Computed values

DFT (r2SCAN) run on Y6Sc2Zn in P42/mnm finished: average Y Bader charge = 0.72 e, average Sc Bader charge = -1.09 e, average Zn Bader charge = -2.11 e
DFT (r2SCAN) run on B6YZr2 in P6/mmm, hexagonal finished: average Y Bader charge = 1.59 e, average Zr Bader charge = 1.65 e, average B Bader charge = -0.81 e
DFT (r2SCAN) run on MgNiPd2 in P4/mmm, tetragonal finished: average Mg Bader charge = 1.60 e, average Ni Bader charge = 0.12 e, average Pd Bader charge = -0.86 e
DFT (r2SCAN) run on Ti2PdZn3 in Cmmm finished: average Ti Bader charge = 1.09 e, average Pd Bader charge = -0.79 e, average Zn Bader charge = -0.47 e
DFT (r2SCAN) run on Cu4La3Pt2 in C2/m, monoclinic finished: average La Bader charge = 1.55 e, average Pt Bader charge = -1.42 e, average Cu Bader charge = -0.46 e
DFT (r2SCAN) run on VMn2NiP2 in Pmc21 finished: average V Bader charge = 1.16 e, average Mn Bader charge = 0.66 e, average Ni Bader charge = -0.13 e, average P Bader charge = -1.18 e
DFT (r2SCAN) run on Mn3Au11 in C2/m finished: average Mn Bader charge = 1.08 e, average Au Bader charge = -0.30 e
DFT (r2SCAN) run on Cs2TlGa3F12 in R-3m finished: average Cs Bader charge = 0.95 e, average Tl Bader charge = 0.90 e, average Ga Bader charge = 2.20 e, average F Bader charge = -0.78 e
r²SCAN+U run on AlFe2O7Sr2Y in Ima2, orthorhombic finished: average Sr Bader charge = 1.60 e, average Y Bader charge = 2.20 e, average Fe Bader charge = 1.35 e, average Al Bader charge = 2.55 e, average O Bader charge = -1.52 e
r²SCAN+rVV10 run on Bi2LaPt in P4/nmm, tetragonal finished: average La Bader charge = 1.52 e, average Pt Bader charge = -1.00 e, average Bi Bader charge = -0.26 e
DFT (r2SCAN) run on Br3Cu4S in Pmn2_1, orthorhombic finished: average Cu Bader charge = 0.59 e, average S Bader charge = -0.79 e, average Br Bader charge = -0.52 e
r²SCAN+rVV10 run on Ag2AuSbTe4 in P2/m, monoclinic finished: average Ag Bader charge = 0.15 e, average Au Bader charge = -0.19 e, average Sb Bader charge = 0.58 e, average Te Bader charge = -0.17 e